First-principles data

[r²SCAN+U] Cr3AlLi4O8 (space group P2/m, #10): splitting between the top valence band and the next same-spin band = 0.11 eV
[r2SCAN meta-GGA] OsSr2CsO5 (space group Immm, #71): splitting between the top valence band and the next same-spin band = 0.06 eV
[r²SCAN+U] VMnCl4 (space group Imma, #74): splitting between the top valence band and the next same-spin band = 0.00 eV
[r²SCAN+rVV10] MnHg3Te4 (space group P-43m, #215): splitting between the top valence band and the next same-spin band = 0.00 eV
[r²SCAN+U] BaCo2(PO4)2 (space group P21/c): splitting between the top valence band and the next same-spin band = 0.00 eV
[r2SCAN meta-GGA] SrCrHO2 (space group P4/mmm): splitting between the top valence band and the next same-spin band = 0.67 eV
[r²SCAN+rVV10] AgO2F2 (space group C2/m, #12): splitting between the top valence band and the next same-spin band = 0.18 eV
[r²SCAN+U] VNa2KF6 (space group P21/c, #14): splitting between the top valence band and the next same-spin band = 0.00 eV
[r²SCAN+U] VMn3O6 (space group Cmc21, #36): splitting between the top valence band and the next same-spin band = 0.26 eV
[r2SCAN meta-GGA] Ir2Y5O12 (space group C2/m, #12): splitting between the top valence band and the next same-spin band = 0.34 eV
[r²SCAN+rVV10] PtLa4Br5 (space group P-1, #2): splitting between the top valence band and the next same-spin band = 0.00 eV
[r²SCAN+U] Rb3CoNO3Cl4 (space group Pnma, #62): splitting between the top valence band and the next same-spin band = 0.00 eV
[r2SCAN meta-GGA] GdBaLiS3 (space group C2/m, #12): splitting between the top valence band and the next same-spin band = 0.07 eV
[r²SCAN+U] FeTlF4 (space group C2/c, #15): splitting between the top valence band and the next same-spin band = 0.58 eV
[r2SCAN meta-GGA] Cm2O2Se (space group P-3m1, #164): splitting between the top valence band and the next same-spin band = 0.00 eV
[r²SCAN+U] TaFeBa2O6 (space group Fm-3m, #225): splitting between the top valence band and the next same-spin band = 0.00 eV